| Compound | Symmetry | Theory | net magnetic moment μ [Bohr magnetons per atom] |
|---|---|---|---|
| TlPbMnCl6 | P1 | r²SCAN+U+rVV10 | 0.4 |
| La4MnZn | C2/m | r2SCAN meta-GGA | 0.0 |
| SbTe3O8 | Ia-3 | r2SCAN meta-GGA | 0.0 |
| La4CoBr5 | C2/m | r²SCAN+rVV10 | 0.0 |